Simulation summary

* Mg$_{4}$CdS$_{5}$ (space group R3m, #160): PBE electron effective mass 0.25 m₀
* BaSrCeSnO$_{6}$ (space group Pmmm, #47): PBEsol (remark: doubtful) electron effective mass 8.94 m₀
* Ga$_{4}$AlAs$_{2}$PSb$_{2}$ (space group Cm, #8): LDA electron effective mass 0.05 m₀
* ilmenite-type lithium metatantalate: r2SCAN electron effective mass 2.84 m₀
* Sc$_{3}$Al$_{2}$N$_{5}$ (space group C2/m, #12): PBE (remark: doubtful) electron effective mass 0.32 m₀
* SnPb3F8 (space group Pm-3m): PBE electron effective mass 0.68 m₀
* Ba$_{2}$N$_{2}$C$_{2}$S$_{2}$ICl (space group Pm, #6): PBEsol electron effective mass 1.45 m₀
* CaCdCl$_{4}$ (space group C2/m, #12): r2SCAN+D3(BJ) electron effective mass 0.50 m₀
* GeSb$_{2}$Se$_{2}$Te$_{2}$ (space group R3m, #160): rev-vdW-DF2 (remark: doubtful: the gap is so narrow that the bands may be inverted) electron effective mass 0.13 m₀
* TaNbN$_{2}$ (space group C2, #5): revTPSS (remark: doubtful) electron effective mass 0.46 m₀
* Ba$_{2}$SrPbF$_{4}$Cl$_{2}$I$_{2}$ (space group Pm, #6): PBEsol (remark: doubtful) electron effective mass 1.22 m₀
* SnSi$_{2}$GeO$_{8}$ (space group Pm, #6): PBE+D3(BJ) electron effective mass 0.30 m₀
* GeHfSiO$_{6}$ (space group P2, #3): PBE electron effective mass 0.69 m₀
* SnZnSe$_{2}$ (space group R3m, #160), two-dimensional crystal, 1L nanosheet: LDA electron effective mass 0.41 m₀
* In$_{4}$AlGa$_{3}$S$_{2}$Se$_{6}$ (space group P3m1, #156): PBE+D3(BJ) electron effective mass 0.13 m₀
* BiSb$_{3}$Se$_{2}$Te$_{4}$ (space group Cm, #8): r2SCAN+D4 (remark: doubtful: the gap is so narrow that the bands may be inverted) electron effective mass 0.12 m₀